Computed values

r2SCAN predicts that PtMg2 (I4/mcm) (at the lattice parameters of Mg2Ni) has an average nearest-neighbor distance of 2.644 Å and a mean distance d_avg of the 10 nearest atoms from the Pt site of 2.644 Å.
PBEsol gives Zn2Si2P2SbAs (P1) an effective mass of electrons of 0.22 mₑ.
PBEsol gives NbW3Si8 (Pmmm) a ρ(300 K) of 21.8 μΩ cm.
PBEsol gives HgSc2Se2Te2 (C2) (on the lattice of HgGa2Se2Te2) a lowest zone-center optical phonon frequency (negative if imaginary) of 20.18 cm⁻¹.
MACE-MPA-0 (machine-learned potential) predicts that BaThRbCsS4 (P2/m) has a cell volume per atom of 33.8 Å^3/atom.
HSE06 predicts that Au4Rb3Cs3I2 (C2/m) has a highest Gamma-point phonon wavenumber of the calculated cell of 83.19 cm⁻¹ and an enthalpy of mixing ΔH_mix from the Immm end members Cs3Au2I and Rb3Au2I of 2.742 meV/atom.
HSE06 gives RbSbF6 (R-3) a cell volume per atom of 26.2 Å^3/atom.
PBEsol predicts that RhNiCuGa (F-43m) has a cell volume per atom of 12.2 Å^3/atom.